Computed values

When O* on strained Ru(0001) (ε = +10%) is calculated with the mean of r2SCAN and BEEF-vdW, the oxygen adsorption energy (θ = 1/4 ML) is -3.18 eV, the perpendicular O vibrational frequency at 1/4 ML is 359 1/cm and the energy change ΔE for reversing the order of the top two layers beneath an oxygen adlayer is 0.00 eV atom⁻¹. We ran PET-MAD (a learned potential) on oxygen on Y(0001) at +3% strain and found that its oxygen adsorption energy (θ = 1/4 ML) is -7.42 eV, its incremental adsorption energy of O from 1/4 to 1/2 ML coverage is -7.28 eV, its adsorption energy of oxygen on increasing the coverage from 1/2 to 1 ML is -7.35 eV and its perpendicular O vibrational frequency at 1/4 ML is 195 1/cm. We ran PET-MAD (a learned potential) on the O-covered Ru–Pd–Ru(0001) surface under a strain of +2% and found that its oxygen adsorption energy (θ = 1/4 ML) is -4.14 eV, its incremental adsorption energy of O from 1/4 to 1/2 ML coverage is -3.68 eV, its adsorption energy of oxygen on increasing the coverage from 1/2 to 1 ML is -2.77 eV and its perpendicular O vibrational frequency at 1/4 ML is 501 1/cm. When O/Re(1 ML)/Pt/Pd(111) is calculated with PET-MAD (a learned potential), the oxygen adsorption energy (θ = 1/4 ML) is -4.48 eV, the incremental adsorption energy of O from 1/4 to 1/2 ML coverage is -4.24 eV, the adsorption energy of oxygen on increasing the coverage from 1/2 to 1 ML is -3.79 eV and the perpendicular O vibrational frequency at 1/4 ML is 499 1/cm.